Simulation summary

With r2SCAN molecular dynamics, we obtain for the recoil ejection of HCl from the surface of rearranged form of amorphous SiO2 with free OH, then modified (added HCl: 2.8 per nm²) (kick along the outward normal to the group HCl as a whole, which has no covalent bonds to the surface and whose Cl lies 1.35 Å below the highest atom, 1.45 nm² cell at 0 K, one trajectory after a recoil of 0.7143 eV) (remark: a learned potential made the glass) a magnetic moment summed over the atomic spheres of the HCl at 230.8 fs of 0.00 μB, a magnetic moment summed over the atomic spheres of the HCl at 278.8 fs of 0.00 μB and a magnetic moment summed over the atomic spheres of the HCl at 334.3 fs of 0.00 μB.